Simulation summary

monoclinic GaLa₂N₃ (C2/c) by r2SCAN+rVV10 => formation energy from the elements -1.3 eV/atom